CrSe [I4/mmm] by DFT-HSE06 => net magnetization 0.0 μB/atom
WBeB [P6<sub>3</sub>/mmc, hexagonal] by DFT-r2SCAN => ρ 12.22 g/cm³, decomposition energy (negative if stable) 60 meV/atom, cohesive energy (E<sub>coh</sub>) 6.27 eV per atom, density of states at the Fermi level 0.26 per eV per atom
Si<sub>2</sub>O<sub>3</sub>NH [I-42d, tetragonal] by r²SCAN+rVV10 => net magnetization 0.0 μB/atom
NbMnAs [Pnma, orthorhombic] by DFT-r2SCAN => volume 15 Å3/atom
ScIrS<sub>3</sub> [P-1, triclinic] by r²SCAN+rVV10 => ρ 5.82 g/cm³, decomposition energy (negative if stable) 75 meV/atom, cohesive energy (E<sub>coh</sub>) 5.50 eV per atom
SrMn<sub>2</sub>Ge [C2/m, monoclinic] by DFT-r2SCAN => volume 22 Å3/atom
C<sub>14</sub>H<sub>6</sub>N<sub>6</sub>Se [P-1, triclinic] by r²SCAN+D4 => shear modulus 7 GPa, modulus of elasticity 17 GPa
Sc<sub>4</sub>Sn<sub>7</sub>Sb<sub>4</sub>S<sub>24</sub> [C2/m, monoclinic] by HSE06+D3 => volume 25 Å3/atom
FeNi<sub>7</sub> [P-6m2, hexagonal], (30-31) surface by DFT-r2SCAN => specific surface energy 2.3 J m⁻²
ZrTiMn2Ge2 [Amm2] by DFT-r2SCAN => incompressibility 111 GPa
YPd3Bi3 [Cm] by r²SCAN+rVV10 => volume 24 Å3/atom
Tm2S3 [Pnma] by r²SCANh => heat of formation -2.4 eV per atom
Sn<sub>2</sub>NbTe<sub>6</sub> [P2/m, monoclinic] by r²SCAN+rVV10 => heat of formation -0.3 eV per atom
Mn<sub>2</sub>FeS<sub>3</sub> [P4/nmm, tetragonal] by DFT-PBEsol => incompressibility 44 GPa
PdHf<sub>2</sub>O<sub>6</sub> [P321, trigonal] by r²SCAN+rVV10 => net magnetization 0.0 μB/atom
HfMnSi [Pnma, orthorhombic], (013) surface by DFT-r2SCAN => specific surface energy 2.2 J m⁻²